the reaction CH3CH(CH3)OH* → CH3CH(CH3)O* + H* on Ru(0001) precovered with 9.8 CO per nm² (1.02 nm² cell) was studied in rev-vdW-DF2 (remark: the barrier may be too high, as the path starts above the reactants' lowest state), where its d_TS(O-H), breaking bond equals 1.40 angstrom, its absolute value of the transition-state imaginary frequency, frozen slab equals 792 1/cm, its transition-state net Bader charge of the adsorbate equals -0.09 e and its ΔZPE‡ (forward) equals -0.20 eV.

H2O* dissociation to OH* + H* on CH2CHCH2/Mo(321) with 2.7 CH2CHCH2 species/nm² (surface cell area 1.11 nm²) was studied in rev-vdW-DF2, where its d_TS(O-H), breaking bond equals 1.24 angstrom, its absolute value of the transition-state imaginary frequency, frozen slab equals 1360 1/cm, its transition-state net Bader charge of the adsorbate equals -0.37 e and its ΔZPE‡ (forward) equals -0.18 eV.

the reaction CH3OH* → CH3O* + H* on Rh(211) precovered with 1.7 (EtCp) per nm² (1.78 nm² cell) was studied in rev-vdW-DF2, where its d_TS(O-H), breaking bond equals 1.37 angstrom, its absolute value of the transition-state imaginary frequency, frozen slab equals 1224 1/cm, its transition-state net Bader charge of the adsorbate equals -0.27 e and its ΔZPE‡ (forward) equals -0.22 eV.

the reaction CCOH* → CCO* + H* on Al/Ru-terminated RuAl(110) was studied in rev-vdW-DF2, where its d_TS(O-H), breaking bond equals 1.31 angstrom, its absolute value of the transition-state imaginary frequency, frozen slab equals 1527 1/cm, its transition-state net Bader charge of the adsorbate equals -0.87 e and its ΔZPE‡ (forward) equals -0.20 eV.

Within rev-vdW-DF2, CH3CH(CH3)OH* → CH3CH(CH3)O* + H* on Ir(111) with 2.5 nm⁻² of preadsorbed N,N'-dimethylacetamidinate (1.61 nm² cell, Me-amd: N,N'-dimethylacetamidinate) is found to have a d_TS(O-H), breaking bond of 1.39 angstrom, an absolute value of the transition-state imaginary frequency, frozen slab of 1046 1/cm, a transition-state net Bader charge of the adsorbate of -0.24 e and a ΔZPE‡ (forward) of -0.19 eV.